Formula; Symmetry; System; Theory; Remark; Result
a-InGaZnO (In:Ga:Zn = 1:4:1); -; "O atom (bonded to 3 In and 1 Ga; 2.68 Å from the defect) at an O vacancy (charge 0; the missing O was bonded to 3 In and 1 Ga; nearest metals Ga at 1.6 Å, In at 1.8 Å, In at 2.6 Å, In at 2.7 Å and Ga at 3.2 Å)"; r2SCAN meta-GGA; "such values missed their lab check; a learned potential made the glass"; "¹⁷O quadrupole coupling constant (C_Q) 1.56 MHz; ηQ 0.88"
CCCH(O)O* dissociation to CCCHO* + O* at the (100) surface of iridium; -; -; RPBE//rev-vdW-DF2; not checked against measurements; reaction energy E_rxn, non-interacting separate adsorbates -0.85 eV
4H-carborundum; -; aluminum-for-silicon substitution adjacent to a chlorine-for-carbon substitution (Al(Si)–Cl(C)), 4H polytype, charge +1, spin 1/2, on the hexagonal site of C and the hexagonal site of Si, about Cs symmetry, nucleus: Si with 3 C at 1.83 Å, 1 Cl at 2.48 Å and 3 Si at 2.62 to 2.64 Å, with the most spin; HSE06 hybrid DFT; the isotropic part lacks core polarization; "²⁹Si Fermi contact term -112 MHz; ²⁹Si anisotropic hyperfine parameter b (with A∥ = a + 2b) -44.9 MHz"
alpha-aluminium oxide; -; hafnium-for-aluminum substitution adjacent to a hafnium-for-aluminum substitution (Hf(Al)–Hf(Al)), charge -1, spin 1/2, about Ci symmetry, nucleus: O with 3 Al at 1.83 to 2.11 Å and 1 Hf at 2.13 Å, 2.13 Å from the atom with the most spin, mean of 2 alike; r2SCAN on HSE06 geometries; in a test radical the isotropic part was over 25% off the all-electron value; "isotropic hyperfine parameter a for ¹⁷O -10.3 MHz; ¹⁷O anisotropic HFCC A_aniso (A∥ = A_iso + 2A_aniso) -4.36 MHz"
Al3YN4; Cm; manganese-for-aluminum substitution (Mn(Al)), ordered alloy, Wyckoff position 2a, neighbors: 4 N, mean distance 1.95 Å, optimal growth conditions for incorporation on this site, element-referenced chemical potentials Mn: -0.43 eV, Al: -2.23 eV; r2SCAN with HSE06 band edges; "the host itself is unstable; the chemical potentials are unsure; an unsure finite-size correction; not checked against measurements"; ΔEf(q = +4) with the Fermi energy at the VBM -2.27 eV
HCHO on N(CH3)2-precovered Mo(110) (4.5 N(CH3)2/nm²); -; in-plane cell area 1.12 nm²; rev-vdW-DF2; "this method missed its lab check on clean surfaces; the layer rearranges into a higher form than its reference, and a lower one may exist"; "adsorption energy ΔE_ads (exothermic negative) -1.88 eV; change in adsorption energy relative to the clean surface (positive = weaker binding) 0.51 eV"
amorphous GaZnO_x (Ga/Zn = 2/1); -; "O atom (neighbours Ga at 1.90 Å (which has 4 O), Ga at 1.90 Å (4 O), Ga at 1.95 Å (4 O); 2.37 Å from the defect) at an O vacancy (charge +2; the missing O was bonded to 2 Ga and 2 Zn; nearest metals Ga at 2.2 Å, Zn at 2.4 Å, Ga at 2.4 Å, Zn at 2.7 Å and Zn at 2.8 Å)"; r2SCAN ΔSCF; "not checked against measurements; a learned potential made the glass; without the cell's charged background, about 0.2 eV higher per unit of positive charge"; O 1s chemical shift in binding energy, referenced to the average of all O sites in the defect-free film 0.59 eV
the transition state of the gas-phase abstraction Rh(MeCp)(chd) + Cl → Rh(cyclo[C(CH2)CHCHCHCH])(chd) + HCl; -; "doublet path; chd: 1,3-cyclohexadiene"; ωB97X-D3(BJ); -; "unsigned imaginary frequency νi 214 cm-1; sum of Hirshfeld charges on the atoms of the first reactant 0.34 e; α minus β electron population on the first reactant's atoms 0.73"
the aqueous cleavage of the Si-C bond of SiH-CH2 at a corner of the cage Si4(CH2)6, whose other corners bear H (a cluster model of SiC) by OH⁻; -; 3 further explicit waters, etchant at 1 mol/L, an alternative to the lowest path found, direct path with no adduct; r2SCAN-D4/SMD//B3LYP-D4; this method missed its lab check; maximum Gibbs energy rise from the reactants or any minimum to a later transition state at 25 °C 136.4 kJ/mol
GaN(10-10) with OH singly capping each uppermost Ga and H singly capping each uppermost N, 4.1 OH per nm² of which are substituted by F; -; removal of one surface atom as GaF3(g), surface area of 0.99 nm² per cell; RPBE//r2SCAN+rVV10; "not checked against measurements; an upper bound"; energy of removal at the most favourable site found, using surface ligands where any are needed 5.10 eV
the reaction HfH(cyclo[CCHCHCHCH])Cp(NH)* → HfHCp(NH)* + cyclo[CCHCHCHCH]* on Hf/N-terminated HfN(100); -; -; r2SCAN+rVV10//rev-vdW-DF2; "the same calculation in rev-vdW-DF2 missed its lab check; only an estimate, as no saddle converged"; activation energy (Ea) relative to the adsorbed reactant state 1.48 eV
H2SO5 oxidation of the Si-Si bond in SiH3-SiH3, a cluster model of silicon, in water; -; +3 explicit H2O, [preassociated etchant] = 1 M, one-step oxidation; ωB97M-V/C-PCM//B3LYP-D4; "this method missed its lab check; another saddle is lower in this method"; log₁₀(k_TST/s⁻¹) per bond (25 °C, [preassociated etchant] = 1 M) -13.9
AlN(10-10), with one OH on each top Al and one H on each top N; -; recoil ejection of Al from the surface, kick along the outward normal to the Al atom, which has 4 Al-N bonds to the surface and lies 3.09 Å below the highest atom, 0.93 nm² cell at 0 K; r2SCAN molecular dynamics; "not checked against measurements; it probably has to squeeze past another atom; a weaker kick sends it skimming sideways, and might free it in the end; from the kinematics of one elastic head-on hit from behind, so not a sputtering threshold"; "He ion energy required to give the threshold recoil in a head-on elastic collision 54.8 eV; Ne ion energy required to give the threshold recoil in a head-on elastic collision 25.2 eV; Ar ion energy required to give the threshold recoil in a head-on elastic collision 25.6 eV; Kr ion energy required to give the threshold recoil in a head-on elastic collision 33.4 eV; Xe ion energy required to give the threshold recoil in a head-on elastic collision 43.6 eV; electron beam energy at the knock-on threshold 245 keV"
Nb substituting for one Si atom in the outermost atomic layer of Si-terminated Mo3Si(110); -; -; rev-vdW-DF2; -; "height of the niobium atom over the uppermost atoms of the pristine surface 0.27 Å; Nb offset from the lattice site 0.28 Å; minimum Nb–Mo interatomic distance 2.64 Å; QTAIM charge of Nb 0.32 e; largest shift in a host atom's position 0.08 Å"
2H-MoSe2 (P63/mmc) with a substitutional Sb_Se density of 3.2×10²⁰ cm⁻³ (1% of the Se sublattice); -; bulk layered structure, periodically repeated neutral impurities, r2SCAN+rVV10 lattice of the pure host, spin-orbit coupling not included; r2SCAN on r2SCAN+rVV10 geometries; the same calculation in HSE06 missed its lab check; "optical effective mass m*_opt (undoped host, rigid bands, same hole concentration) 0.960 m_0; unscreened plasma energy Ep for an equal density of holes in the frozen band structure of the undoped crystal 0.681 eV"
gaseous AlMe2(OSiMe3); -; name: dimethyl(trimethylsiloxo)aluminium; G0W0@ωB97X-D3(BJ)//ωB97X-D3(BJ); not checked against measurements; "vertical ionization energy from occupied level 2 (counted from the HOMO, degenerate levels as one) 10.4 eV; vertical ionization energy from occupied level 3 (counted from the HOMO, degenerate levels as one) 10.5 eV; vertical ionization energy from occupied level 4 (counted from the HOMO, degenerate levels as one) 11.9 eV; vertical ionization energy from occupied level 5 (counted from the HOMO, degenerate levels as one) 12.3 eV; vertical ionization energy from occupied level 6 (counted from the HOMO, degenerate levels as one) 13.5 eV; vertical ionization energy from occupied level 7 (counted from the HOMO, degenerate levels as one) 13.8 eV"